Computed values

r2SCAN predicts that Re₈WC (space group P6̄m2, #187) has a reflectance at 58.4 nm by TDDFT of 48.4 %, a reflectance at 30.4 nm by TDDFT of 0.32 %, a depth of absorption at 58.4 nm by TDDFT of 4.2 nm and a depth of absorption at 30.4 nm by TDDFT of 30.6 nm.

r2SCAN+U gives NiPbNa₂O₄ (space group C2/m, #12) a bulk modulus of 111 GPa.